{"compound": "AlGa2PSb2", "space_group": "P3m1", "system": "under biaxial strain of -1% in the (10-10) plane", "method": "DFT (PBEsol)", "lowest zone-center optical phonon frequency (negative if imaginary) [cm^-1]": 40.57}
{"compound": "MoV3O6", "space_group": "R3", "method": "PET-OMat-S (machine-learned potential)", "lowest zone-center optical phonon frequency (negative if imaginary) [cm^-1]": 196.9}
{"compound": "Ge3Si2C", "space_group": "P3m1", "system": "(10-10) biaxial strain, ε_∥ = +1%, ε_⊥ = 0", "method": "r2SCAN meta-GGA", "lowest zone-center optical phonon frequency (negative if imaginary) [cm^-1]": 78.52}
{"compound": "In4As3Bi", "space_group": "P-43m", "method": "HSE06 hybrid DFT", "lowest zone-center optical phonon frequency (negative if imaginary) [cm^-1]": 42.69}
{"compound": "SnNi3N", "space_group": "Pm-3m", "system": "under biaxial strain of +3% in the (111) plane", "method": "optB88-vdW", "lowest zone-center optical phonon frequency (negative if imaginary) [cm^-1]": -72.63}
{"compound": "AlCo3Y2", "space_group": "R-3m", "method": "PET-OMat-S (machine-learned potential)", "lowest zone-center optical phonon frequency (negative if imaginary) [cm^-1]": -45.28}
{"compound": "CoAu2Ba2O2Se2", "space_group": "I4/mmm", "method": "DFT (PBEsol)", "lowest zone-center optical phonon frequency (negative if imaginary) [cm^-1]": -51.19}
{"compound": "Ni2Al3", "space_group": "Immm", "system": "under biaxial strain of -1% in the (100) plane", "method": "PET-MAD-S 1.6 (machine-learned potential)", "lowest zone-center optical phonon frequency (negative if imaginary) [cm^-1]": 103.3}
{"compound": "Mg3BeTe4", "space_group": "Cm", "system": "uniaxial strain ∥ [010]: -1.5%", "method": "r2SCAN meta-GGA", "lowest zone-center optical phonon frequency (negative if imaginary) [cm^-1]": 42.10, "average electronic part of the relative permittivity": 5.452, "directionally averaged long-wavelength refractive index": 2.335}
{"compound": "SnCu2BeTe4", "space_group": "I-42m", "method": "PET-OMat-S (machine-learned potential)", "lowest zone-center optical phonon frequency (negative if imaginary) [cm^-1]": 54.82}
{"compound": "LiCd2AlSe4", "space_group": "I-42m", "method": "PET-MAD-S 1.6 (machine-learned potential)", "lowest zone-center optical phonon frequency (negative if imaginary) [cm^-1]": 57.62}
{"compound": "VZrTaN3", "space_group": "P-6", "method": "DFT (PBEsol)", "lowest zone-center optical phonon frequency (negative if imaginary) [cm^-1]": 166.0, "ρ_ab (phonon-limited, 300 K) [uOhm cm]": 47.95, "phonon-limited electrical resistivity ρ_c at 300 K [uOhm cm]": 36.99, "total EPC strength λ": 0.439, "electronic MFP λ_e (T = 300 K) [nm]": 5.379}
{"compound": "Al3Pd2Sr", "space_group": "P6/mmm", "method": "DFT (PBEsol)", "lowest zone-center optical phonon frequency (negative if imaginary) [cm^-1]": 95.97}
{"compound": "Al3P2N", "space_group": "P-4m2", "method": "r2SCAN meta-GGA", "lowest zone-center optical phonon frequency (negative if imaginary) [cm^-1]": 98.40, "average κ_L at 300 K [W/(m·K)]": 29.48, "basal-plane (⊥ c) lattice thermal conductivity at T = 300 K [W/(m·K)]": 33.67, "orientation-averaged phonon thermal conductivity at 300 K for isotopically pure material [W/(m·K)]": 29.49}
{"compound": "Cu2SnS3", "space_group": "Imm2", "method": "DFT (PBEsol)", "lowest zone-center optical phonon frequency (negative if imaginary) [cm^-1]": 65.20, "average κ_L at 300 K [W/(m·K)]": 9.014, "orientation-averaged phonon thermal conductivity at 300 K for isotopically pure material [W/(m·K)]": 9.147, "observed": "Cu2SnS3 (phase not stated): thermal conductivity = 2.8 W/(m K) (sample with excess chalcogen)"}
{"compound": "ZrAuCu4", "space_group": "F-43m", "system": "+1.6% biaxial strain in the (111) plane, other dimensions held", "method": "EAM (force field)", "lowest zone-center optical phonon frequency (negative if imaginary) [cm^-1]": 67.47}
{"compound": "Ti3Cu4", "space_group": "I4/mmm", "system": "-0.5% uniaxial strain along [001]", "method": "DFT (PBEsol)", "lowest zone-center optical phonon frequency (negative if imaginary) [cm^-1]": 116.2}
{"compound": "Cd3SnS4", "space_group": "P4/mmm", "method": "HSE06 hybrid DFT", "lowest zone-center optical phonon frequency (negative if imaginary) [cm^-1]": 43.54}
{"compound": "GeSi11C2", "space_group": "R3m", "method": "DFT (PBEsol)", "lowest zone-center optical phonon frequency (negative if imaginary) [cm^-1]": 56.87}
{"compound": "D03 Fe3Ge", "system": "uniaxial strain ∥ [111]: -2.4%", "method": "r2SCAN meta-GGA", "lowest zone-center optical phonon frequency (negative if imaginary) [cm^-1]": 188.7}
{"compound": "WGe", "space_group": "P4/nmm", "method": "DFT-LDA", "lowest zone-center optical phonon frequency (negative if imaginary) [cm^-1]": 143.2}
{"compound": "Zn4SSe3", "space_group": "P3m1", "method": "r2SCAN meta-GGA", "lowest zone-center optical phonon frequency (negative if imaginary) [cm^-1]": 44.88, "average electronic part of the relative permittivity": 6.067, "directionally averaged long-wavelength refractive index": 2.463}
{"compound": "Sn7Ge", "space_group": "Cm", "system": "at 4 GPa", "method": "PET-OMat-S (machine-learned potential)", "lowest zone-center optical phonon frequency (negative if imaginary) [cm^-1]": 21.05}
{"compound": "Au3Zn2", "space_group": "I4/mmm", "method": "r2SCAN meta-GGA", "lowest zone-center optical phonon frequency (negative if imaginary) [cm^-1]": 48.68}
{"compound": "Al2PtRu3Ti2", "space_group": "I-4m2", "method": "DFT (PBEsol)", "lowest zone-center optical phonon frequency (negative if imaginary) [cm^-1]": 134.0}
{"compound": "open-framework Si (Si24)", "space_group": "Cmcm", "system": "+1% biaxial strain in the (010) plane", "method": "r2SCAN meta-GGA", "lowest zone-center optical phonon frequency (negative if imaginary) [cm^-1]": 61.55}
{"compound": "CdNa2STe", "space_group": "P3m1", "system": "applied [1-100]–[0001] shear of +1.12%", "method": "HSE06 hybrid DFT", "lowest zone-center optical phonon frequency (negative if imaginary) [cm^-1]": 73.21}
{"compound": "SnCu2MgTe4", "space_group": "P-42m", "method": "DFT (PBEsol)", "remark": "metallic, and in good metals electrons carry most of the heat; the lattice part leaves out scattering by electrons, so may be too high", "lowest zone-center optical phonon frequency (negative if imaginary) [cm^-1]": 44.29, "average κ_L at 300 K [W/(m·K)]": 6.460, "basal-plane (⊥ c) lattice thermal conductivity at T = 300 K [W/(m·K)]": 6.900, "c-axis component of the lattice thermal conductivity tensor at 300 K [W/(m·K)]": 5.580, "orientation-averaged phonon thermal conductivity at 300 K for isotopically pure material [W/(m·K)]": 6.574}
{"compound": "Mg3HgSe2Te2", "space_group": "P3m1", "method": "r2SCAN meta-GGA", "lowest zone-center optical phonon frequency (negative if imaginary) [cm^-1]": 23.63}
{"compound": "Ni2Ti2GeSi", "space_group": "R3m", "method": "r2SCAN meta-GGA", "lowest zone-center optical phonon frequency (negative if imaginary) [cm^-1]": 154.3, "average κ_L at 300 K [W/(m·K)]": 24.10, "basal-plane (⊥ c) lattice thermal conductivity at T = 300 K [W/(m·K)]": 25.17, "c-axis component of the lattice thermal conductivity tensor at 300 K [W/(m·K)]": 21.96, "orientation-averaged phonon thermal conductivity at 300 K for isotopically pure material [W/(m·K)]": 26.71}
{"compound": "wolframite-type NbGaO4", "method": "vdW-DF2", "lowest zone-center optical phonon frequency (negative if imaginary) [cm^-1]": 125.5}
{"compound": "W6B3C", "space_group": "Amm2", "method": "HSE06 hybrid DFT", "lowest zone-center optical phonon frequency (negative if imaginary) [cm^-1]": 63.84}